Computed values

Task: estimate the PBEsol result for the band of the symmetric Si-Cl stretch of Cl bonded to Si (mixed with the Si-Si stretch of Si bonded to C, two Cl and Si; one mode per cell) at the reacting site after the step Si-H* + Si(nPr)Cl3 → Si-Si(nPr)Cl2* + HCl on H-terminated Si(100)-(2×1) (one H per dimer atom) (A_cell = 1.2 nm²) (remark: the product may have lower forms).
Answer: mean length of the bonds involved in the stretch 2.077 Å

Task: estimate the rev-vdW-DF2 result for the band of the O-H stretch of hydrogen-bonded OH bonded to Si (one mode per cell) at the reacting site after the step O-HfCl3* + NH3 → O-HfCl2(NH2)* + HCl (earlier: HfCl4 binds at O-H and loses Cl as HCl) on α-cristobalite SiO2(101) slab bearing 4.9 single silanols (≡Si-OH) per square nanometer of surface (A_cell = 1.6 nm²) (remark: the product may have lower forms).
Answer: mean length of the bonds involved in the stretch 1.010 Å

Q: What does r²SCAN+rVV10 give for the band of the O-H stretch of hydrogen-bonded OH2 bonded to Ga (the 3rd highest in wavenumber of 5 such; one mode per cell) on GaN(0001), with OH on three in four of the top Ga atoms and H2O on the rest (1.0 nm² cell) (remark: the slab has an unscreened polarization field)?
A: The mean length of the bonds involved in the stretch is 1.010 Å, the Cartesian harmonic force constant k coupling the two atoms along their bond is 30.5 eV/Å² and the hydrogen-to-oxygen distance in the hydrogen bond is 1.68 Å.

Task: estimate the PBEsol result for the band of the C-H stretch of CH3 bonded to N (the highest in wavenumber of 4 such; one mode per cell) at the reacting site after the step N-H* + Hf(NEtMe)4 → N-Hf(NEtMe)3* + HNEtMe on β-Si3N4(0001) with 6.0 NH2/nm² and 6.0 NH/nm² (A_cell = 1.5 nm²) (remark: the product may have lower forms).
Answer: mean length of the bonds involved in the stretch 1.101 Å

Task: estimate the r²SCAN+rVV10 result for the band of the symmetric C-H stretch of CH3 bonded to Si (3 modes per cell) at the reacting site after the step O-H* + SiMe3(NMe2) → O-SiMe3* + HNMe2 on (OH + H)/Ge(100)-(2×1) with one pair on every dimer and all pairs oriented alike along the row (A_cell = 1.3 nm²) (remark: the product may have lower forms).
Answer: mean length of the bonds involved in the stretch 1.094 Å and Cartesian harmonic force constant k coupling the two atoms along their bond 30.0 eV/Å²

Task: estimate the r²SCAN+rVV10 result for the band of the O-H stretch of hydrogen-bonded OH bonded to two Al (one mode per cell) at the reacting site after the step O-H* + SiMe2(NMe2)2 → O-SiMe2(NMe2)* + HNMe2 on hydroxylated α-Al2O3(0001) surface with 15.3 bridging OH groups per nm² (A_cell = 1.4 nm²) (remark: the product may have lower forms).
Answer: mean length of the bonds involved in the stretch 0.990 Å, Cartesian harmonic force constant k coupling the two atoms along their bond 34.5 eV/Å² and hydrogen-to-nitrogen distance in the hydrogen bond 1.68 Å

Q: What does PBEsol give for the band of the O-H stretch of hydrogen-bonded OH bonded to two Hf (the 3rd highest in wavenumber of 3 such; one mode per cell) at the reacting site after the step (O)2HfCl2* + H2O → (O)2HfCl(OH)* + HCl (earlier: HfCl4 binds at O-H and loses Cl as HCl, then the grafted group loses Cl as HCl to another O-H) on hydroxylated m-HfO2(-111) surface (OH coverage: 2.3 nm⁻² terminal, 2.3 nm⁻² bridging) (A_cell = 1.3 nm²) (remark: the product may have lower forms)?
A: The mean length of the bonds involved in the stretch is 1.032 Å.

Q: What does r²SCAN+rVV10 give for the band of the antisymmetric C-H stretch of CH3 bonded to Si (6 modes per cell) at the reacting site after the step C-H* + SiMe3(NMe2) → C-SiMe3* + HNMe2 on diamond(111), with one H on each top C atom (0.9 nm² cell) (remark: the product may have lower forms)?
A: The mean length of the bonds involved in the stretch is 1.094 Å and the Cartesian harmonic force constant k coupling the two atoms along their bond is 30.0 eV/Å².

Task: estimate the r²SCAN+rVV10 result for the band of the symmetric C-H stretch of CH3 bonded to Si (3 modes per cell) at the reacting site after the step Si-H* + SiMe3(NMe2) → Si-SiMe3* + HNMe2 on H/4H-SiC(0001) (1 ML, Si on-top sites) (A_cell = 1.0 nm²) (remark: the product may have lower forms).
Answer: mean length of the bonds involved in the stretch 1.095 Å and Cartesian harmonic force constant k coupling the two atoms along their bond 29.9 eV/Å²

Q: What does r²SCAN+rVV10 give for the band of the N-C stretch of CH3 bonded to N (mixed with the N-C stretch of CH2 bonded to C and N; skeletal bend at Hf bonded to five N; the highest in wavenumber of 3 such; one mode per cell) at the reacting site after the step N-H* + Hf(NEtMe)4 → N-Hf(NEtMe)3* + HNEtMe on AlN(10-10), with one NH2 on each top Al and one H on each top N (0.9 nm² cell) (remark: the product may have lower forms)?
A: The mean length of the bonds involved in the stretch is 1.452 Å.